wurtzite ZnO (0001) slab model (space group P63mc, 5 cation layers, no substrate), bare, faces named by its polarization as cut | r2SCAN+rVV10 (remark: not checked against measurements; the film left that phase as it relaxed, and what it became depends on the search) | mean bond length of O bound to 3 cations (at the polarization's negative face) 1.87 Å | mean Bader charge of O bound to 3 cations (at the polarization's negative face) -1.26 e
freestanding ZrO2 thin film with (111) surfaces and 8 cation layers derived from the cubic P-43m structure, bare, held to its symmetry | r2SCAN+rVV10 (remark: not checked against measurements; keeps its phase only while its symmetry is held) | mean bond length of O bound to 3 cations (at the face with the lower vacuum level) 2.23 Å | mean Bader charge of O bound to 3 cations (at the face with the lower vacuum level) -1.34 e | mean bond length of O bound to 4 cations (at the face with the lower vacuum level) 2.20 Å | mean Bader charge of O bound to 4 cations (at the face with the lower vacuum level) -1.35 e
substrate-free Hf0.5Zr0.5O2 film with a thickness of 8 cation layers, cut parallel to the (011) plane of the polar Pca21 crystal, polar axis c, Hf and Zr in alternate planes, with 3 × (O replaced by 2 F) on each face per 37 Å² cell | r2SCAN+rVV10 (remark: not checked against measurements) | mean bond length of O bound to 3 cations (at the polarization's negative face) 2.06 Å | mean Bader charge of O bound to 3 cations (at the polarization's negative face) -1.27 e
M-phase (P21/c) HfO2 (-101) film with 8 layers of metal ions and vacuum on both sides, with 2 × (O replaced by 2 F) on each face per 35 Å² cell | r2SCAN+rVV10 (remark: not checked against measurements) | mean bond length of O bound to 3 cations (at the surface) 2.06 Å | mean Bader charge of O bound to 3 cations (at the surface) -1.29 e
free-standing (11-20) film of 4 cation layers cut from hexagonal (P-3m1) La2O3, indexed on a 3.9 × 3.9 × 6.1 Å cell, bare | r2SCAN+rVV10 (remark: not checked against measurements) | mean bond length of O bound to 3 cations (at the surface) 2.36 Å | mean Bader charge of O bound to 3 cations (at the surface) -1.37 e | mean bond length of O bound to 4 cations (at the surface) 2.50 Å | mean Bader charge of O bound to 4 cations (at the surface) -1.39 e
unsupported ultrathin film of alpha-phase Al2O3 (corundum, R-3c) consisting of 6 cation layers parallel to (11-20), indexed on a 4.8 × 4.8 × 13.0 Å cell, with 2 × (O replaced by 2 F) on each face per 36 Å² cell | r2SCAN+rVV10 (remark: not checked against measurements) | mean bond length of O bound to 3 cations (at the surface) 1.82 Å | mean Bader charge of O bound to 3 cations (at the surface) -1.63 e | mean bond length of O bound to 4 cations (at the surface) 1.92 Å | mean Bader charge of O bound to 4 cations (at the surface) -1.67 e
free-standing TiO2 in the rutile structure (P42/mnm, (100) slab, thickness = 6 cation layers), 2×2 cell, with 3 × (O replaced by NH) on each face per 54 Å² cell | r2SCAN+rVV10 (remark: not checked against measurements; sensitive to the arrangement of H) | mean bond length of O bound to 3 cations (at the face with the higher vacuum level) 1.97 Å | mean Bader charge of O bound to 3 cations (at the face with the higher vacuum level) -1.22 e